Simulation summary

crystal  space group  case  functional  density of states within about 0.2 eV of the Fermi level [states/eV per atom]
CoCuSi₂  Pmn2₁  -  PBEsol  0.391
TiMoAlC  P-3m1  (11-20) surface, 6.0 Å film  PBEsol  0.796
Ni₂Ge(11-20) slab  P6₃/mmc  film thickness 6.0 Å  PW91  0.713
Ti(10-10) slab  P6/mmm  film thickness 18.5 Å  WC  1.149
LaRu2P2  I4/mmm  (101) surface, 7.5 Å film  r2SCAN+rVV10  0.717
WSiC2  P3m1  (11-20) surface, 4.6 Å film  PBE  0.428
Nb₂C(11-20) slab  P-3m1  film thickness 12.5 Å  LDA  0.573
Au₂Cu(0001) slab  P-3m1  film thickness 20.1 Å  LDA  0.283